Simulation summary

- YAlN2 in C2/m: DFT (PBEsol) (remark: doubtful) hole mass (harmonic mean over directions) 0.954 m_e